Zn2SnPbTe4 [C2/m] was studied in DFT (r2SCAN), where its average distance from the Pb site to its 6 nearest neighbors equals 3.204 Å.
SrPb5Te6 [C2/m] was studied in hybrid DFT (HSE06), where its average distance from the Pb site to its 6 nearest neighbors equals 3.270 Å.
Within DFT (r2SCAN), PbSiO4 [P2/c] is found to have an average distance from the Pb site to its 6 nearest neighbors of 2.196 Å.
Within DFT-PBEsol, PbPtO4 [P2/m] is found to have an average distance from the Pb site to its 6 nearest neighbors of 2.195 Å.